r2SCAN meta-GGA predicts that Mo3Nb4Ru (Pmmm) has a temperature coefficient of resistivity at 300 K of 0.38 % per K, a 77 K resistivity of 1.0 uOhm cm, a 8 nm wire resistivity at 300 K along the best of three axes of 19 uOhm cm, an electronic mean free path λ at T = 300 K weighted by contribution to the current of 13 nm, a τ_Drude (300 K) of 16 fs and a κel at 300 K from the Wiedemann–Franz relation of 84 W/(m·K).
r2SCAN meta-GGA gives C2NbTi (P4/mmm) a temperature coefficient of resistivity at 300 K of 0.46 % per K, a 77 K resistivity of 1.3 uOhm cm, a 8 nm wire resistivity at 300 K along the best of three axes of 22 uOhm cm, an electronic mean free path λ at T = 300 K weighted by contribution to the current of 5.8 nm, a τ_Drude (300 K) of 7.5 fs and a κel at 300 K from the Wiedemann–Franz relation of 41 W/(m·K).
r2SCAN meta-GGA predicts that Sn4As3 (R-3m) has a temperature coefficient of resistivity at 300 K of 0.35 % per K, a 77 K resistivity of 4.5 uOhm cm, a 8 nm wire resistivity at 300 K along the best of three axes of 36 uOhm cm, an electronic mean free path λ at T = 300 K weighted by contribution to the current of 8.7 nm, a τ_Drude (300 K) of 8.4 fs and a κel at 300 K from the Wiedemann–Franz relation of 31 W/(m·K).
r2SCAN meta-GGA predicts that Al8Cu4Pr (I4/mmm) has a temperature coefficient of resistivity at 300 K of 0.39 % per K, a 77 K resistivity of 1.7 uOhm cm, a 8 nm wire resistivity at 300 K along the best of three axes of 33 uOhm cm, an electronic mean free path λ at T = 300 K weighted by contribution to the current of 14 nm, a τ_Drude (300 K) of 18 fs and a κel at 300 K from the Wiedemann–Franz relation of 53 W/(m·K).